Task: estimate the DFT-r2SCAN result for the (001) surface plane of lithium ytterbium oxide LiYbO<sub>2</sub> in #141 (top layer O, then LiYb).
Answer: Yb magnetic moment (topmost sites, within atomic spheres) 0.90 μ_B

Q: What does DFT-r2SCAN give for the (010) surface plane of lanthanum copper oxide La<sub>4</sub>CuO<sub>7</sub> in #12 (top layer La<sub>4</sub>CuO<sub>7</sub>, then La<sub>4</sub>CuO<sub>7</sub>)?
A: The Cu magnetic moment (topmost sites, within atomic spheres) is 0.35 μ_B.

Q: What does r²SCAN+U give for the (111) surface plane of magnesium cobalt oxide Mg<sub>5</sub>CoO<sub>6</sub> in #12 (top layer Mg<sub>2</sub>O<sub>2</sub>, then MgCoO<sub>2</sub>)?
A: The Co magnetic moment (topmost sites, within atomic spheres) is 2.50 μ_B.

Task: estimate the DFT-r2SCAN result for a (110)-oriented intermetallic Mn<sub>5</sub>Co surface in #65 (top layer a half-occupied layer of Mn, then Mn, Mn and Co).
Answer: Mn magnetic moment (topmost sites, within atomic spheres) 4.06 μ_B and Co magnetic moment (topmost sites, within atomic spheres) 1.64 μ_B

Q: What does DFT-r2SCAN give for the (010) surface of MgVO3 in Cmcm (ending in O over MgV)?
A: The V magnetic moment (topmost sites, within atomic spheres) is 0.67 μ_B.

Task: estimate the r²SCAN+U result for the (100) surface of GdMoO4 in I41/amd (ending in O over GdMoO2).
Answer: Gd magnetic moment (topmost sites, within atomic spheres) 6.85 μ_B and Mo magnetic moment (topmost sites, within atomic spheres) 0.40 μ_B

Q: What does DFT-r2SCAN give for a (10-14)-oriented rhombohedral perovskite NiLaO<sub>3</sub> surface (top layer O, then LaNiO)?
A: The Ni magnetic moment (topmost sites, within atomic spheres) is 0.88 μ_B.

Q: What does r²SCAN+U give for the (010) surface of LaMn4O(BO3)3 in Cm (ending in O over B)?
A: The Mn magnetic moment (topmost sites, within atomic spheres) is 4.00 μ_B.

Task: estimate the r²SCAN+U+rVV10 result for the (110) surface of Mn(SO4)2 in C2/m (ending in O over O and S).
Answer: Mn magnetic moment (topmost sites, within atomic spheres) 2.74 μ_B

Task: estimate the r²SCAN+U result for a (011)-oriented post-perovskite Fe<sub>2</sub>O<sub>3</sub> surface (top layer O, then O and O).
Answer: Fe magnetic moment (topmost sites, within atomic spheres) 3.84 μ_B

Task: estimate the DFT-r2SCAN result for the (10-10) surface plane of xifengite (Fe<sub>5</sub>Si<sub>3</sub>) (top layer Si, then Fe).
Answer: Fe magnetic moment (topmost sites, within atomic spheres) 2.42 μ_B

Q: What does r²SCAN+U give for a (010)-oriented CoV<sub>2</sub>O<sub>10</sub>P<sub>2</sub> surface in #14 (top layer a half-occupied layer of O, then V)?
A: The V magnetic moment (topmost sites, within atomic spheres) is 0.73 μ_B and the Co magnetic moment (topmost sites, within atomic spheres) is 2.52 μ_B.

Task: estimate the DFT-r2SCAN result for the (101) surface of PdPt2F9 in C2 (ending in PtF2 over F).
Answer: Pd magnetic moment (topmost sites, within atomic spheres) 0.09 μ_B

Task: estimate the DFT-r2SCAN result for a (11-1)-oriented monoclinic NbGdO<sub>4</sub> surface (top layer O, then Gd).
Answer: Gd magnetic moment (topmost sites, within atomic spheres) 6.80 μ_B

Task: estimate the DFT-r2SCAN result for the (110) surface of Sc3ZrCu4 in P4/mmm (ending in Sc3ZrCu4 over Sc3ZrCu4).
Answer: Zr magnetic moment (topmost sites, within atomic spheres) 0.23 μ_B

Q: What does r²SCAN+U give for a (100)-oriented FeBa<sub>2</sub>O<sub>3</sub>F surface in #129 (top layer FeBa2O3F, then FeBa2O3F)?
A: The Fe magnetic moment (topmost sites, within atomic spheres) is 3.68 μ_B.

Q: What does DFT-r2SCAN give for the (001) surface plane of vanadium silicide V<sub>2</sub>Si in #62 (top layer V, then Si)?
A: The V magnetic moment (topmost sites, within atomic spheres) is 1.21 μ_B.

Q: What does r²SCAN+U give for a (010)-oriented MnGe<sub>2</sub>F<sub>6</sub> surface in #14 (top layer Ge, then F, F and F)?
A: The Mn magnetic moment (topmost sites, within atomic spheres) is 4.20 μ_B.

Q: What does DFT-r2SCAN give for the (10-1) surface plane of gadolinium phosphide GdP<sub>5</sub> in #11 (top layer 2 P, then GdP<sub>2</sub>)?
A: The Gd magnetic moment (topmost sites, within atomic spheres) is 7.04 μ_B.

Q: What does DFT-r2SCAN give for a (101)-oriented intermetallic CaMnSn surface in #129 (top layer Sn, then Mn)?
A: The Mn magnetic moment (topmost sites, within atomic spheres) is 3.95 μ_B.

Q: What does DFT-r2SCAN give for the (01-12) surface of LaCr6S8 in R-3 (ending in half a plane of S over Cr)?
A: The Cr magnetic moment (topmost sites, within atomic spheres) is 2.93 μ_B.

Task: estimate the DFT-r2SCAN result for the (111) surface plane of gadolinium boride GdB<sub>6</sub> in #221 (top layer 3 B, then Gd).
Answer: Gd magnetic moment (topmost sites, within atomic spheres) 6.96 μ_B

Task: estimate the DFT-r2SCAN result for the (001) surface plane of strontium copper oxide SrCu<sub>3</sub>O<sub>4</sub> in #123 (top layer a half-occupied layer of Sr, then Cu<sub>3</sub>O<sub>4</sub>).
Answer: Cu magnetic moment (topmost sites, within atomic spheres) 0.54 μ_B